{"compound": "2×1-reconstructed Si(100) slab with both atoms of every dimer singly H-terminated", "system": "C atom (in C2H2; bonded to H and C, and to Si of the surface; one of 2 alike) of reacted C2H2 (inserted into a surface Si-Si bond), 0.85 nm⁻² coverage", "method": "HSE06 ΔSCF on r2SCAN+rVV10 geometries", "remark": "other products may be lower; less sure, as electrons probably drifted into a level that the hole pulls down", "C 1s XPS peak position on a binding-energy scale zeroed at the adsorbate-free surface's vacuum level and calibrated with one measured line [eV]": 288.54}
{"compound": "SiH(NMe2)3 adsorbed on chlorinated monoclinic HfO2(-111), with 2.3 terminal Cl and 6.9 bridging Cl per nm²", "system": "intact molecule, surface coverage 0.76 nm^-2", "method": "RPBE-D3//r2SCAN+rVV10", "remark": "not checked against measurements", "E_ads (negative for stable adsorption) [eV]": -0.64}
{"compound": "ZnSe", "space_group": "F-43m, No. 216", "system": "shear displacement of 1/2[1-10] across the (111) slip plane, shuffle-set slip, εzz = +3% (z along the slip-plane normal), with the work term for the corresponding constant stress", "method": "r²SCAN", "remark": "not checked against measurements", "unstable stacking fault energy γ_usf with relaxation only normal to the slip plane [mJ/m²]": 840, "position of the unstable stacking fault as a fraction of the slip vector (normal relaxation only)": 0.5, "theoretical shear strength from the maximum slope of the γ-surface slip path, with relaxation only perpendicular to the slip plane [GPa]": 7.00}
{"compound": "electron-impact ion-pair formation from gas-phase Ga(GeH3)Cl2 producing GaCl2⁻ and GeH3⁺", "method": "CCSD(T)//ωB97X-D3(BJ)", "remark": "not checked against measurements", "thermochemical threshold Eth(0 K) [eV]": 7.76}
{"compound": "amorphous Al2O3 with 7.2 F per nm², with adsorbed Si2H6", "system": "intact molecule, surface coverage 0.90 nm^-2", "method": "RPBE-D3//r2SCAN+rVV10", "remark": "not checked against measurements; one small patch, and a learned potential made the glass; the surface is metastable, as it has a lower form", "E_ads (negative for stable adsorption) [eV]": -0.56}
{"compound": "GaN", "system": "Ni at the Ga position, charge 0, spin 3/2, about C3v symmetry, nucleus: Ni with 4 N at 1.94 to 1.95 Å, part of the defect and with the most spin", "method": "r2SCAN on HSE06 geometries", "remark": "not checked against measurements", "NQCC of ⁶¹Ni [MHz]": -0.29}
{"compound": "ScPdSn", "space_group": "P-62c, No. 190", "system": "geometry optimized at the r²SCAN level", "method": "r2SCAN + Boltzmann transport with a constant relaxation time", "remark": "this method missed its lab check on Hall coefficients for a constant mean free path; a component's sign depends on the scattering that is assumed; so anisotropic that a polycrystal's value can lie far from the mean", "low-field ordinary Hall constant at 295 K for a field applied along the a direction (positive if hole-like) [×10⁻¹⁰ m³/C]": -3.15, "initial slope dρ_H/dB of the ordinary Hall resistivity at 295 K for B ∥ c (negative if electron-like) [×10⁻¹⁰ m³/C]": 7.53, "orientationally averaged weak-field ordinary Hall coefficient at 295 K [×10⁻¹⁰ m³/C]": 0.410}
{"compound": "second intermediate in the aqueous cleavage of the Si-O bond of Si(OH)2-O in the ring Si(OH)2O(SiH2O) (a cluster model of strained SiO2) by water", "system": "3 further explicit waters, in pure water, associative path; at this point: adduct", "method": "B3LYP-D4/C-PCM", "length of the Si–O bond to the leaving group [Å]": 1.865}
{"compound": "process e⁻ + Al(OAc)2 → Al(OAc) + OAc⁻ (dissociative attachment, gas phase)", "method": "PBE0-D3(BJ)//ωB97X-D3(BJ)", "remark": "not checked against measurements", "thermochemical threshold Eth(0 K) [eV]": 0.79}
{"compound": "bare (0001) face of ruthenium", "system": "reaction RuCp2 → C10H9Ru* + H* (by C-H scission; RuCp2 = bis(cyclopentadienyl)ruthenium) at a full inhibitor layer of trimethoxy(propyl)silane (bound by Si(nPr)(OMe)3 → SiC6H15O3* + ½ H2; 1.9 per nm²), less one molecule per cell,, surface cell area 1.57 nm²", "method": "r2SCAN+rVV10", "q_Bader of the reacting Ru atom at the transition state [e]": 0.09, "q_Bader of the reacting C atom at the transition state [e]": -0.27, "q_Bader of the reacting H atom at the transition state [e]": -0.05}
{"compound": "SiBrCl3 adsorbed on Si-terminated NbSi2(10-12)", "method": "detailed balance with unit sticking on r2SCAN+rVV10//rev-vdW-DF2", "remark": "the same calculation in rev-vdW-DF2 missed its lab check on binding energies", "log10(kd/s⁻¹) for desorption at 200 °C": 12.5, "log10(kd/s⁻¹) for desorption at 300 °C": 13.1, "log10(kd/s⁻¹) for desorption at 400 °C": 13.5}
{"compound": "α-quartz SiO2", "space_group": "P3_221, No. 154", "system": "C at the O position next to C at the Si position, charge +1, spin 1/2, about C1 symmetry, nucleus: O with 1 C at 1.28 Å and 1 Si at 1.70 Å, 2.31 Å from the atom with the most spin", "method": "DD-PBE0 on HSE06 geometries", "isotropic ¹⁷O hyperfine constant A_iso [MHz]": -25.8, "b(¹⁷O) in A∥ = a + 2b [MHz]": -8.78, "¹⁷O quadrupolar coupling constant CQ [MHz]": -8.72, "integrated spin magnetization in the atom's Voronoi volume [electrons]": 0.049}
{"compound": "amorphous oxide with a metal composition of In:Ga:Zn = 1:1:2", "system": "O vacancy holding one H (charge 0; as H on metal; the missing O was bonded to 1 Ga and 2 Zn; nearest metals Ga at 1.8 Å, Zn at 2.1 Å, Zn at 2.7 Å, Zn at 2.8 Å and Zn at 3.7 Å)", "method": "LAK on r2SCAN geometries", "remark": "not checked against measurements; a learned potential made the glass; it may ionize in a larger cell; this form is never the stable one in HSE06", "rms EPR linewidth ΔB_rms (whole pattern, In, Ga and H hyperfine structure) [mT]": 16.0, "square root of the second central moment of the full EPR spectrum due to In, Ga and H hyperfine interactions without the nucleus contributing most [mT]": 12.9, "PR_spin (fraction of cell, ≈160 atoms)": 0.057}
{"compound": "zinc-blende InSb", "space_group": "F-43m", "system": "interstitial Zn, in the growth that favours it most, with chemical potentials relative to the elements of 0 eV for Zn", "method": "r2SCAN+rVV10 with HSE06 band edges", "remark": "an unsure finite-size correction; a lower state may be missing; not checked against measurements", "defect formation energy ΔHD,q (q = +2, EF = EV) [eV]": 0.87, "formation energy with the Fermi level at midgap [eV]": 1.23}
{"compound": "non-crystalline InGaZnO4 with an adsorbate-free surface", "system": "reaction GaMe3 → GaMe2* + Me* (dissociative adsorption), cell area 1.16 nm²", "method": "r2SCAN+rVV10", "remark": "this method missed its lab check on barriers; no saddle was found; one patch of a glass that a learned potential made; the barrier from the intact adsorbed state is unknown", "activation barrier (from the start of the path) [eV]": 0.00}
{"compound": "Ir thermal ALD on Ir(111) with IrF6 as the precursor and CH3OH as the co-reactant", "system": "doses: 10 Pa for 2 s then 100 Pa for 10 s, with 5 s purges", "method": "a mean-field microkinetic model on r2SCAN+rVV10//rev-vdW-DF2 (worse than guessing on published processes)", "remark": "this model missed its lab check; no growth of Ir, with solid C favoured; that may be false, as this functional puts deposition too far uphill", "net Ir gain per ALD cycle at a substrate temperature of 100 °C [atoms/nm²]": 0.00, "net Ir gain per ALD cycle at a substrate temperature of 400 °C [atoms/nm²]": 0.00}